Computed values

Crystal  Case  Theory  Remark  Average N-W distance in the surface bonds [Å]  Mean Bader (QTAIM) charge of a molecule's largest adsorbed fragment [e]  Supercell dipole moment change from the uninhibited surface, positive when the positive end points to the vacuum [e Å]
amorphous WO3 with 4.1 OH per nm² (a model of tungsten's native oxide)  full inhibitor layer of aniline (bound by aniline + OH* → C6H6N* + H2O), 1.46 nm² cell, 2.7 molecules per nm²  r2SCAN+rVV10  one patch of a glass that a learned potential made; this layer may not form  1.97  -0.31  0.84